{"formula": "vaterite-type YBO3", "sg": "C2/c", "xc": "r2SCAN", "self-trapping energy E_ST of a hole [eV]": 0.70, "depth of the in-gap state of the self-trapped hole [eV]": 2.11}
{"formula": "ZnCoS2", "sg": "#122", "xc": "r2SCAN", "max. atomic moment [Bohr magnetons]": 2.26, "saturation magnetization [T]": 0.00, "energy gain of the FM state over the most stable alternative spin configuration [meV per magnetic atom]": -113}
{"formula": "Y2MgZrO6 (11-2) surface", "sg": "#14", "case": "against: GaAs", "xc": "band alignment (HSE06, as a correction to r2SCAN)", "remark": "about 0.5 eV more on a face of like energy", "ΔE_c relative to GaAs (HSE06) [eV]": 2.39}
{"formula": "Hf2CI2", "sg": "#164", "xc": "r2SCAN+rVV10", "mean atomic volume [Å3/atom]": 22.2}